Simulation summary

H2O2-induced oxidation in water of the In–P linkage in an In(OH)2(H2O)–PH2 cluster representing InP, 3 extra explicit H2O, [etchant] = 1 M, multistep oxidation pathway
functional: ωB97M-V/SMD//B3LYP-D4
remark: this method missed its lab check; the change with temperature is unreliable; B3LYP-D4 and ωB97M-V disagree, so the saddle may be misplaced; probably too high, as this functional overestimates saddles with a long O-O bond; the metal has fewer neighbors than in many solids, so may react far more easily than its film; the metal may hold too few waters; ωB97M-V's barriers on metals are below measured ones
log10 of the reaction rate per bond in 1/s from the Eyring equation at 80 °C with 1 M etchant: -5.3

the aqueous cleavage of the Si-Si bond of SiF3-Si(SiH3)(GeH3)2 (a cluster model of SiGe) by OH⁻, 3 further explicit waters, etchant at 1 mol/L, associative path
functional: r²SCAN-D4/SMD//B3LYP-D4
remark: this method missed its lab check; the change with temperature is unreliable
log10 of the reaction rate per bond in 1/s from the Eyring equation at 80 °C with 1 M etchant: 6.1

aqueous Ge–Ge bond scission in the Ge model cluster Ge(GeH3)(OH)F–GeH3 by HF, associative attack at 1 molar etchant, with 3 more water molecules included explicitly
functional: r²SCAN-D4/SMD//B3LYP-D4
remark: this method missed its lab check; the change with temperature is unreliable; ωB97M-V's barriers for Ge and SiGe are far above those from measured etch rates
log10 of the reaction rate per bond in 1/s from the Eyring equation at 80 °C with 1 M etchant: -8.1

the aqueous cleavage of the Si-O bond of Si(OH)2F-OSiH3 (a cluster model of SiO2) by HF2⁻, 2 further explicit waters, etchant at 1 mol/L, associative path
functional: LC-ωPBE-D3(BJ)/SMD//B3LYP-D4
remark: this method missed its lab check; the change with temperature is unreliable; rough, as its top isn't a saddle
log10 of the reaction rate per bond in 1/s from the Eyring equation at 80 °C with 1 M etchant: 5.8

Si–N bond-breaking reaction of Si(NHSiH3)F2-NHSiH3 (a cluster representing silicon nitride) with HF and HCl in water, associative reaction path, 1 M etchant as a preformed complex, 3 added explicit waters
functional: ωB97M-V/C-PCM//B3LYP-D4
remark: this method missed its lab check; the change with temperature is unreliable; ωB97M-V's Si-N barriers are far below those from measured etch rates
log10 of the reaction rate per bond in 1/s from the Eyring equation at 80 °C with the preassociated etchant complex at 1 M: 4.1

HBr attack on an Al(OH)2(H2O)-NH2 cluster representing AlN with Al–N bond rupture in aqueous medium, pathway with the new ligand coordinating to the metal first, 3 additional explicit waters, preformed etchant complex at 1 mol/L
functional: PBE0-D3(BJ)/SMD//B3LYP-D4
remark: this method missed its lab check; the change with temperature is unreliable; the metal has fewer neighbors than in many solids, so may react far more easily than its film; the metal may hold too few waters; ωB97M-V's barriers on metals are below measured ones
log10 of the reaction rate per bond in 1/s from the Eyring equation at 80 °C with the preassociated etchant complex at 1 M: 4.7

oxidation of the Si–Ge bond in SiGe (modeled as a Si(OH)3-GeH3 cluster) by H2O2 together with F⁻ in aqueous solution, stepwise oxidation mechanism, with 3 additional explicit waters, etchant as a preformed complex at 1 M
functional: ωB97M-V/C-PCM//B3LYP-D4
remark: this method missed its lab check; the change with temperature is unreliable; ωB97M-V's barriers for Ge and SiGe are far above those from measured etch rates
log10 of the reaction rate per bond in 1/s from the Eyring equation at 80 °C with the preassociated etchant complex at 1 M: 5.6

aqueous-phase Ge–O hydrolysis of Ge(OH)3-OSiH3, a cluster mimicking the oxide on SiGe, with H3O⁺ as the acid, no explicit water beyond the model, etchant concentration 1 mol·L⁻¹, associative mechanism
functional: LC-ωPBE-D3(BJ)/SMD//B3LYP-D4
remark: this method missed its lab check; the change with temperature is unreliable; with so few waters the barrier may be far off
log10 of the reaction rate per bond in 1/s from the Eyring equation at 80 °C with 1 M etchant: 3.5
log10 of the reaction rate per bond in 1/s from the Eyring equation at 160 °C with 1 M etchant: 3.9

wet-etch cleavage of the Si-C bond of SiF3-CH2F by HF in water (cluster stand-in for an as-deposited or plasma-exposed low-k film), associative attack at 1 molar etchant, with 3 more water molecules included explicitly
functional: ωB97M-V/C-PCM//B3LYP-D4
remark: this method missed its lab check; the change with temperature is unreliable
log10 of the reaction rate per bond in 1/s from the Eyring equation at 80 °C with 1 M etchant: -8.5

acid hydrolysis of the Si–O bond in the SiO2 cluster model Si(OH)F2-OSiH3 by aqueous H3O⁺, no explicit water beyond the model, etchant concentration 1 mol·L⁻¹, associative mechanism
functional: r²SCAN-D4/SMD//B3LYP-D4
remark: this method missed its lab check; the change with temperature is unreliable; with so few waters the barrier may be far off
log10 of the reaction rate per bond in 1/s from the Eyring equation at 80 °C with 1 M etchant: -2.5
log10 of the reaction rate per bond in 1/s from the Eyring equation at 160 °C with 1 M etchant: -0.8

aqueous oxidation of the Si-H bond of SiF3-H by peracetic acid with HF, stepwise oxidation mechanism, with 3 additional explicit waters, etchant as a preformed complex at 1 M
functional: r²SCAN-D4/SMD//B3LYP-D4
remark: this method missed its lab check; the change with temperature is unreliable
log10 of the reaction rate per bond in 1/s from the Eyring equation at 80 °C with the preassociated etchant complex at 1 M: 6.3

Ge–Si bond cleavage in GeH2(OH)-SiH3 (a cluster model of SiGe) by HF together with H3O⁺ in aqueous solution, direct mechanism with no adduct intermediate, 3 additional explicit waters, preformed etchant complex at 1 mol/L
functional: LC-ωPBE-D3(BJ)/SMD//B3LYP-D4
remark: this method missed its lab check; the change with temperature is unreliable; ωB97M-V's barriers for Ge and SiGe are far above those from measured etch rates
log10 of the reaction rate per bond in 1/s from the Eyring equation at 80 °C with the preassociated etchant complex at 1 M: -15.4

Si–O bond cleavage in Si(OSiH3)(OH)2-OH (a cluster model of SiO2) by H2PO4⁻ in aqueous solution, associative attack at 1 molar etchant, with 3 more water molecules included explicitly
functional: ωB97M-V/C-PCM//B3LYP-D4
remark: this method missed its lab check; the change with temperature is unreliable
log10 of the reaction rate per bond in 1/s from the Eyring equation at 80 °C with 1 M etchant: 4.9
log10 of the reaction rate per bond in 1/s from the Eyring equation at 160 °C with 1 M etchant: 4.5

OH⁻-induced splitting of the Si–Si linkage in SiHF2-SiH3 (a molecular model of silicon) in water with N(CH3)4⁺ present, associative reaction path, 1 M etchant as a preformed complex, 3 added explicit waters
functional: r²SCAN-D4/SMD//B3LYP-D4
remark: this method missed its lab check; the change with temperature is unreliable
log10 of the reaction rate per bond in 1/s from the Eyring equation at 80 °C with the preassociated etchant complex at 1 M: 5.0

the aqueous cleavage of the Si-H bond of SiH2(NH2)-H (a cluster model of hydrogen-rich nitride or polysilazane) by HF, 3 further explicit waters, etchant at 1 mol/L, associative path
functional: ωB97M-V/C-PCM//B3LYP-D4
remark: this method missed its lab check; the change with temperature is unreliable; probably overstates the barrier, as another protonated group would leave first
log10 of the reaction rate per bond in 1/s from the Eyring equation at 80 °C with 1 M etchant: -3.7

aqueous-phase reaction of H3PO4 with the cyclic silicon nitride cluster SiF2NH(SiH2NH)3 that breaks the Si–N bond of SiF2-NH, associative attack at 1 molar etchant, with 3 more water molecules included explicitly
functional: LC-ωPBE-D3(BJ)/SMD//B3LYP-D4
remark: this method missed its lab check; the change with temperature is unreliable; ωB97M-V's Si-N barriers are far below those from measured etch rates
log10 of the reaction rate per bond in 1/s from the Eyring equation at 80 °C with 1 M etchant: 4.4
log10 of the reaction rate per bond in 1/s from the Eyring equation at 160 °C with 1 M etchant: 3.9

In–P bond cleavage in In(OH)2(H2O)-PH2 (a cluster model of InP) by OH⁻ in aqueous solution, microsolvated with 1 extra H2O, 1 mol·L⁻¹ etchant, hydrolysis mechanism
functional: ωB97M-V/C-PCM//B3LYP-D4
remark: this method missed its lab check; the change with temperature is unreliable; the metal has fewer neighbors than in many solids, so may react far more easily than its film; the metal may hold too few waters; with so few waters the barrier may be far off; ωB97M-V's barriers on metals are below measured ones
log10 of the reaction rate per bond in 1/s from the Eyring equation at 80 °C with 1 M etchant: -3.5

peracetic acid oxidation of the Si–H bond of the Si model cluster Si(SiH3)3–H in aqueous solution, one-step oxidation pathway at c_etchant = 1 M, model with 3 additional explicit H₂O
functional: ωB97M-V/C-PCM//B3LYP-D4
remark: this method missed its lab check; the change with temperature is unreliable; another saddle is lower in this method
log10 of the reaction rate per bond in 1/s from the Eyring equation at 80 °C with 1 M etchant: -11.6

reaction Ge(OH)2F-GeH3 + H2O (Ge-Ge cleavage, aqueous, Ge cluster model), 3 additional explicit water molecules, pure water, associative mechanism
functional: LC-ωPBE-D3(BJ)/SMD//B3LYP-D4
remark: this method missed its lab check; the change with temperature is unreliable; ωB97M-V's barriers for Ge and SiGe are far above those from measured etch rates
log10 of the pseudo-first-order Eyring rate constant per bond in s⁻¹ at 80 °C in pure water: -14.4
log10 of the pseudo-first-order Eyring rate constant per bond in s⁻¹ at 160 °C in pure water: -11.0

oxidation by aqueous H2O2 of the Si–Si bond in silicon modeled as a Si(SiH3)F2–SiH3 cluster, 6 extra explicit H2O, [etchant] = 1 M, multistep oxidation pathway
functional: r²SCAN-D4/SMD//B3LYP-D4
remark: this method missed its lab check; the change with temperature is unreliable
log10 of the reaction rate per bond in 1/s from the Eyring equation at 80 °C with 1 M etchant: 7.8

aqueous-phase Ge–O bond cleavage by H2O in the Ge(OH)3-OSiH3 model cluster for the oxide of SiGe, 1 further explicit water, in pure water, associative path
functional: PBE0-D3(BJ)/SMD//B3LYP-D4
remark: this method missed its lab check; the change with temperature is unreliable
log10 of the pseudo-first-order Eyring rate constant per bond in s⁻¹ at 80 °C in pure water: 0.0
log10 of the pseudo-first-order Eyring rate constant per bond in s⁻¹ at 160 °C in pure water: 0.7

Si–H oxidation in SiH(SiH3)F–H (Si cluster model) by H2O2(aq), 3 extra explicit H2O, [etchant] = 1 M, multistep oxidation pathway
functional: LC-ωPBE-D3(BJ)/SMD//B3LYP-D4
remark: this method missed its lab check; the change with temperature is unreliable
log10 of the reaction rate per bond in 1/s from the Eyring equation at 80 °C with 1 M etchant: -8.1

B–O bond scission by H3PO4(aq) in the BF2-OSi(OH)3 cluster model of borosilicate glass, associative attack at 1 molar etchant, with 3 more water molecules included explicitly
functional: LC-ωPBE-D3(BJ)/SMD//B3LYP-D4
remark: this method missed its lab check; rough, as its top isn't a saddle
log10 of the reaction rate per bond in 1/s from the Eyring equation at 25 °C with 1 M etchant: -1.6

the aqueous cleavage of the Si-N bond of Si(OH)3-NHSiH3 (a cluster model of silicon nitride) by water, 2 further explicit waters, in pure water, associative path
functional: r²SCAN-D4/SMD//B3LYP-D4
remark: this method missed its lab check; the change with temperature is unreliable; ωB97M-V's Si-N barriers are far below those from measured etch rates
log10 of the pseudo-first-order Eyring rate constant per bond in s⁻¹ at 80 °C in pure water: 0.4
log10 of the pseudo-first-order Eyring rate constant per bond in s⁻¹ at 160 °C in pure water: 0.9